InGaZnO₄ (amorphous), Ga atom (bonded to 4 O; 3.60 Å from the defect) at an O vacancy (charge +2; the missing O was bonded to 1 Ga and 2 Zn; nearest metals Zn at 2.6 Å, Zn at 2.8 Å, Zn at 2.9 Å, Ga at 2.9 Å and Ga at 3.5 Å) / LAK on r2SCAN geometries (remark: such values missed their lab check; a learned potential made the glass; the sign means little, as η is near 1) / ⁷¹Ga quadrupolar coupling constant C_Q 19.7 MHz